1. gas-phase ligand exchange Al(CH3)2Cl + Al(N(CH3)2)3 → Al(N(CH3)2)(CH3)2 + Al(N(CH3)2)2Cl: PW6B95-D3(BJ)//ωB97X-D3(BJ) (remark: not checked against measurements) molar reaction enthalpy ΔrH at T = 298 K -6.6 kJ/mol
2. the gas-phase abstraction HfF4 + SiCl3 → HfF3 + SiCl3F: PBE0-D3(BJ)//ωB97X-D3(BJ) (remark: the same calculation in ωB97M-V missed its lab check on transition metals' reaction enthalpies; strong spin-orbit coupling is left out) molar reaction enthalpy ΔrH at T = 298 K 25.2 kJ/mol
3. silyl-transfer reaction IrCl₃ + SiH₂Cl₂ → Ir(SiHCl₂)Cl₂ + HCl in the gas phase: CCSD(T)//ωB97X-D3(BJ) (remark: not checked against measurements; a large T1 diagnostic; strong spin-orbit coupling is left out) molar reaction enthalpy ΔrH at T = 298 K -91.1 kJ/mol
4. formation of Al(SiHClCH₃)(CH₃)₂ from Al(CH₃)₃ and SiHCl via gas-phase insertion: CCSD(T)//ωB97X-D3(BJ) (remark: an atom bridges the metal and another atom in the product) molar reaction enthalpy ΔrH at T = 298 K -185.7 kJ/mol
5. protolytic elimination of HF from PtF₆ + HCl to form PtClF₅ in the gas phase: ωB97M-V//ωB97X-D3(BJ) (remark: this method missed its lab check on transition metals' reaction enthalpies; strong spin-orbit coupling is left out) molar reaction enthalpy ΔrH at T = 298 K -77.5 kJ/mol, ΔrG(100 °C, 1 bar) -83.1 kJ/mol, ΔrG(200 °C, 1 bar) -84.7 kJ/mol, ΔrG(300 °C, 1 bar) -86.3 kJ/mol, ΔrG(400 °C, 1 bar) -87.9 kJ/mol
6. protolytic elimination of HCl from Ti(CH₃O)Cl₃ + CH₃OH to form Ti(CH₃O)₂Cl₂ in the gas phase: r2SCAN-D4//ωB97X-D3(BJ) (remark: the same calculation in ωB97M-V missed its lab check on transition metals' reaction enthalpies) molar reaction enthalpy ΔrH at T = 298 K 0.0 kJ/mol
7. gas-phase oxidative addition NbCp(CO)3 + Si2H6 → Nb(SiH3)2Cp(CO)3: ωB97M-V//ωB97X-D3(BJ) (remark: this method missed its lab check on transition metals' reaction enthalpies) molar reaction enthalpy ΔrH at T = 298 K -139.3 kJ/mol, ΔrG(100 °C, 1 bar) -72.9 kJ/mol, ΔrG(200 °C, 1 bar) -55.3 kJ/mol, ΔrG(300 °C, 1 bar) -37.8 kJ/mol, ΔrG(400 °C, 1 bar) -20.6 kJ/mol
8. protolytic elimination of H₂ from SiHFI₂ + HF to form SiF₂I₂ in the gas phase: CCSD(T)//ωB97X-D3(BJ) molar reaction enthalpy ΔrH at T = 298 K -128.3 kJ/mol
9. Al(CH₃)₂ + CHF₃ abstraction channel of the gas-phase AlH(CH₃)₂ + CF₃ reaction: ωB97M-V//ωB97X-D3(BJ) molar reaction enthalpy ΔrH at T = 298 K -81.7 kJ/mol, ΔrG(100 °C, 1 bar) -77.6 kJ/mol, ΔrG(200 °C, 1 bar) -76.4 kJ/mol, ΔrG(300 °C, 1 bar) -75.0 kJ/mol, ΔrG(400 °C, 1 bar) -73.6 kJ/mol
10. vapor-phase oxidative addition (OA) step RuCl₄ + CH₃CH₂I → Ru(C₂H₅)Cl₄I: PW6B95-D3(BJ)//ωB97X-D3(BJ) (ωB97X-V for some structures) (remark: the same calculation in ωB97M-V missed its lab check on transition metals' reaction enthalpies; a ground state's spin is unsure; spin-contaminated; a species has a lower, rearranged form; a species is a high-lying triplet, not what would really form) molar reaction enthalpy ΔrH at T = 298 K 68.0 kJ/mol
11. the gas-phase oxidative addition RuH2(PF3)3 + NH3 → RuH3(NH2)(PF3)3: r2SCAN-D4//ωB97X-D3(BJ) (remark: the same calculation in ωB97M-V missed its lab check on transition metals' reaction enthalpies; a species has a lower, rearranged form; a species is a high-lying triplet, not what would really form) molar reaction enthalpy ΔrH at T = 298 K 235.8 kJ/mol
12. the gas-phase abstraction Ru(EtCp)(dmpd) + F → Ru(CH3C(CH2)CHC(CH2)CH2)(EtCp) + HF, dmpd: 2,4-dimethylpentadienyl: PBE0-D3(BJ)//ωB97X-D3(BJ) (remark: the same calculation in ωB97M-V missed its lab check on transition metals' reaction enthalpies) molar reaction enthalpy ΔrH at T = 298 K -162.1 kJ/mol